Simulation summary

Within WC, Pd₂Al intermetallic (No. 62) is found to have a calculated E_g of 0.00 eV. LaZnSi (I-4m2) was studied in HISS+SOC, where its calculated E_g equals 0.00 eV. Ba2AgSbO6 (I4/m) was studied in r2SCAN+D4, where its calculated E_g equals 1.01 eV. The (112̄0) face of K₅AuP₂ (potassium gold phosphide) (No. 166) (13.9 Å film) was studied in HISS+SOC, where its calculated E_g equals 0.70 eV.